First-principles data

At the DFT-HSE06 level, orthorhombic LaCr2CmO6 in Pmc21 shows a computed least direct gap of 4.40 eV and a computed band gap with spin-orbit coupling of 4.28 eV.
At the DFT-r2SCAN level, monoclinic CaEu2B2O6 in C2/m shows a computed least direct gap of 0.20 eV.
At the DFT-HSE06 level, cubic SnFr2I6 in Fm-3m shows a computed least direct gap of 0.83 eV, a computed band gap with spin-orbit coupling of 0.68 eV and a computed least direct gap with spin-orbit coupling of 0.68 eV.
According to DFT-HSE06, trigonal nickel silicate hydroxide in P31m has a computed least direct gap of 4.53 eV.